{"compound": "Mn2CoN", "space_group": "P-6m2, no. 187", "method": "SevenNet-0 (machine-learned potential)", "volume [Å³/atom]": 10.2}
{"compound": "RhAgNiAl5", "space_group": "P3m1, no. 156", "system": "at p = 2 GPa", "method": "r2SCAN", "volume [Å³/atom]": 14.9}